First-principles data

* CuAl (C2/m), native aluminum interstitial (Al_i), displacing one copper atom from its site, cell setting with β = 125°: LAK + defect scattering theory (remark: not checked against measurements; less reliable, as a host atom has left its site) orientationally averaged specific residual resistivity (dilute limit) 6.65 μΩ cm per at.%
* Cu3Al (Pmmn), copper-site chlorine (Cl_Cu), 4e Wyckoff site of Cu, a shorter than b: LAK + defect scattering theory (remark: not checked against measurements) orientationally averaged specific residual resistivity (dilute limit) 15.8 μΩ cm per at.%